Simulation summary

## YCo4B4 (P4_2/nmc)
DFT (r2SCAN) results
crystal density: 7.07 g/cm^3
E_compound − E_competing phases: 17 meV atom⁻¹
Fermi-level density of states: 0.38 per eV per atom

## MgCuAs (P4/nmm)
DFT (r2SCAN) results
crystal density: 5.52 g/cm^3
E_compound − E_competing phases: 18 meV atom⁻¹
cohesive energy: 3.25 eV per atom

## Ti2TaSi2 (P4/mbm)
DFT (r2SCAN) results
crystal density: 7.27 g/cm^3
E_compound − E_competing phases: -6 meV atom⁻¹
cohesive energy: 6.12 eV per atom
Fermi-level density of states: 0.41 per eV per atom

## SrMn2F6 (P-31m)
r2SCAN+U results
crystal density: 3.76 g/cm^3
E_compound − E_competing phases: 37 meV atom⁻¹

## LaNiAs2 (I-4m2)
DFT (r2SCAN) results
crystal density: 7.03 g/cm^3
E_compound − E_competing phases: 42 meV atom⁻¹
cohesive energy: 4.61 eV per atom
Fermi-level density of states: 0.41 per eV per atom

## TbThC (R3m)
optB86b-vdW results
crystal density: 9.55 g/cm^3
E_compound − E_competing phases: 21 meV atom⁻¹
Fermi-level density of states: 1.07 per eV per atom

## Sc3TaN4 (P63/mmc)
DFT (r2SCAN) results
crystal density: 7.02 g/cm^3
E_compound − E_competing phases: 6 meV atom⁻¹
cohesive energy: 6.92 eV per atom
Fermi-level density of states: 0.06 per eV per atom

## ZnAlSbTe (P3m1)
r2SCAN+rVV10 results
crystal density: 4.94 g/cm^3
E_compound − E_competing phases: 13 meV atom⁻¹
cohesive energy: 3.06 eV per atom

## GaTi8N4 (I4/m)
DFT (r2SCAN) results
crystal density: 5.20 g/cm^3
E_compound − E_competing phases: 49 meV atom⁻¹
cohesive energy: 5.96 eV per atom
Fermi-level density of states: 0.51 per eV per atom

## MgSiAsP (I2_12_12_1)
r2SCAN+rVV10 results
crystal density: 3.00 g/cm^3
E_compound − E_competing phases: 4 meV atom⁻¹
cohesive energy: 3.77 eV per atom

## antiperovskite Mn3NiN
DFT (r2SCAN) results
crystal density: 6.75 g/cm^3
cohesive energy: 4.19 eV per atom
Fermi-level density of states: 0.555 per eV per atom

## K2SrCdSb2 (Pmc2_1)
DFT (r2SCAN) results
crystal density: 4.26 g/cm^3
E_compound − E_competing phases: -14 meV atom⁻¹
cohesive energy: 2.40 eV per atom

## Sr2CaF6 (I4/mmm)
DFT (r2SCAN) results
crystal density: 3.98 g/cm^3
E_compound − E_competing phases: 14 meV atom⁻¹
cohesive energy: 5.44 eV per atom

## Ag2InGaTe4 (I-4)
r2SCAN+rVV10 results
crystal density: 5.95 g/cm^3
E_compound − E_competing phases: 2 meV atom⁻¹
cohesive energy: 3.07 eV per atom

## Ba3Nb2O7 (I4/mmm)
DFT (r2SCAN) results
crystal density: 6.49 g/cm^3
E_compound − E_competing phases: -2 meV atom⁻¹
cohesive energy: 6.29 eV per atom
Fermi-level density of states: 0.23 per eV per atom

## BaBi2O6 (P-31m)
r2SCAN+rVV10 results
crystal density: 6.98 g/cm^3
E_compound − E_competing phases: 8 meV atom⁻¹
cohesive energy: 4.26 eV per atom

## Sr2Ca2P2O (I4/mmm)
DFT (r2SCAN) results
crystal density: 3.37 g/cm^3
E_compound − E_competing phases: -78 meV atom⁻¹
cohesive energy: 4.41 eV per atom

## Ba2MgP2 (Cmc2_1)
r2SCAN+rVV10 results
crystal density: 3.97 g/cm^3
E_compound − E_competing phases: -14 meV atom⁻¹
cohesive energy: 3.88 eV per atom

## CeRhGe (Pnma)
DFT (r2SCAN) results
crystal density: 8.96 g/cm^3
E_compound − E_competing phases: 25 meV atom⁻¹
cohesive energy: 5.38 eV per atom
Fermi-level density of states: 0.45 per eV per atom

## SrTe2 (I4/mcm)
r2SCAN+U+rVV10 results
crystal density: 5.51 g/cm^3
E_compound − E_competing phases: 13 meV atom⁻¹

## V3Mn4Al (Pmmm), no spin
DFT (r2SCAN) results
crystal density: 7.09 g/cm^3
cohesive energy: 3.92 eV per atom
Fermi-level density of states: 0.986 per eV per atom

## CrB-type BaPb
DFT (LDA) results
crystal density: 7.44 g/cm^3
E_compound − E_competing phases: -33 meV atom⁻¹
Fermi-level density of states: 0.37 per eV per atom

## BaBeSiO4 (Cm)
DFT (r2SCAN) results
crystal density: 4.14 g/cm^3
E_compound − E_competing phases: 8 meV atom⁻¹
cohesive energy: 6.31 eV per atom

## SrNiH6 (R-3m)
DFT (r2SCAN) results
crystal density: 3.26 g/cm^3
E_compound − E_competing phases: 84 meV atom⁻¹
cohesive energy: 2.80 eV per atom